Bi6SeS5Te3 (Cm); HSE06+D3; mixing enthalpy with respect to R-3m Bi2Se2Te and R-3m Bi2S2Te 0.488 meV per atom